DFT results

- amorphous SiO$_{2}$ with 4.1 OH/nm², HfCl4 adsorbed on a full inhibitor layer of pivalic acid (bound by tBuCOOH + OH* → C5H9O2* + H2O; 2.8 per nm²), less one molecule per cell,, lateral cell area: 1.45 nm²: transition-state theory on r2SCAN+rVV10 (remark: not checked against measurements; one patch of a glass that a learned potential made; the slab has a lower form; with estimated vibrations) Arrhenius activation energy of molecular desorption (250 °C) 1.19 eV, log10 of the prefactor of molecular desorption in s⁻¹ (250 °C) 17.5, log10 of the rate constant of molecular desorption in s⁻¹ (150 °C) 3.2, log10 of the rate constant of molecular desorption in s⁻¹ (250 °C) 6.0, log10 of the rate constant of molecular desorption in s⁻¹ (350 °C) 7.8